r2SCAN meta-GGA gives Rh₂Sc₄Zn (R3̄m, rhombohedral) a spectral reflectance R(λ) at 450 nm of 39 %, a spectral reflectance R(λ) at 550 nm of 40 %, a spectral reflectance R(λ) at 633 nm of 52 % and a spectral reflectance R(λ) at 650 nm of 53 %.
r2SCAN meta-GGA gives In₃Mg₃PdPt₂ (P6̄2m, hexagonal) a spectral reflectance R(λ) at 450 nm of 53 %, a spectral reflectance R(λ) at 550 nm of 74 %, a spectral reflectance R(λ) at 633 nm of 76 % and a spectral reflectance R(λ) at 650 nm of 76 %.
r2SCAN meta-GGA gives AlGaNiRh (Pmmm, orthorhombic) a spectral reflectance R(λ) at 450 nm of 47 %, a spectral reflectance R(λ) at 550 nm of 46 %, a spectral reflectance R(λ) at 633 nm of 50 % and a spectral reflectance R(λ) at 650 nm of 50 %.
r2SCAN meta-GGA gives D019 InTi₃ a spectral reflectance R(λ) at 450 nm of 51 %, a spectral reflectance R(λ) at 550 nm of 49 %, a spectral reflectance R(λ) at 633 nm of 54 % and a spectral reflectance R(λ) at 650 nm of 54 %.
r2SCAN meta-GGA gives RhPtZn4Ge2 (P-6m2) a spectral reflectance R(λ) at 450 nm of 52 %, a spectral reflectance R(λ) at 550 nm of 53 %, a spectral reflectance R(λ) at 633 nm of 53 % and a spectral reflectance R(λ) at 650 nm of 53 %.
r2SCAN meta-GGA gives GeInPt₂ (Pbcm, orthorhombic) a spectral reflectance R(λ) at 450 nm of 52 %, a spectral reflectance R(λ) at 550 nm of 52 %, a spectral reflectance R(λ) at 633 nm of 56 % and a spectral reflectance R(λ) at 650 nm of 56 %.
r2SCAN meta-GGA predicts that Zr2Ni3AgAl2 (P3m1) has a spectral reflectance R(λ) at 450 nm of 48 %, a spectral reflectance R(λ) at 550 nm of 49 %, a spectral reflectance R(λ) at 633 nm of 45 % and a spectral reflectance R(λ) at 650 nm of 44 %.
r2SCAN meta-GGA predicts that CSZr₂ MAX phase (P6₃/mmc, hexagonal) has a spectral reflectance R(λ) at 450 nm of 38 %, a spectral reflectance R(λ) at 550 nm of 43 %, a spectral reflectance R(λ) at 633 nm of 48 % and a spectral reflectance R(λ) at 650 nm of 49 %.
r2SCAN meta-GGA gives B₃HfTi (Cmcm, orthorhombic) a spectral reflectance R(λ) at 450 nm of 49 %, a spectral reflectance R(λ) at 550 nm of 47 %, a spectral reflectance R(λ) at 633 nm of 47 % and a spectral reflectance R(λ) at 650 nm of 47 %.
r2SCAN meta-GGA predicts that Au₂ScSr (Fm3̄m, cubic) has a spectral reflectance R(λ) at 450 nm of 43 %, a spectral reflectance R(λ) at 550 nm of 48 %, a spectral reflectance R(λ) at 633 nm of 53 % and a spectral reflectance R(λ) at 650 nm of 54 %.
r2SCAN meta-GGA predicts that In₄Mg₂Y₃ (C2/m, monoclinic) has a spectral reflectance R(λ) at 450 nm of 48 %, a spectral reflectance R(λ) at 550 nm of 51 %, a spectral reflectance R(λ) at 633 nm of 51 % and a spectral reflectance R(λ) at 650 nm of 51 %.
r2SCAN meta-GGA gives GaPd₈ (I4/mmm, tetragonal) a spectral reflectance R(λ) at 450 nm of 61 %, a spectral reflectance R(λ) at 550 nm of 66 %, a spectral reflectance R(λ) at 633 nm of 70 % and a spectral reflectance R(λ) at 650 nm of 70 %.